Simulation summary

formula  space group  theory  remark  volume [Å³/atom]
W3Nb5  Cmm2  r²SCAN  -  17
AlB7N8  Cm  r2SCAN+D3(BJ)  -  10
Ca5OSe4  I4/mmm  PBE+D3  -  24
RuCo2Ni3Si3  Amm2  SevenNet-l3i5 (machine-learned potential)  doubtful: it relaxed to a cell whose proportions differ from the given one's by over 8%  12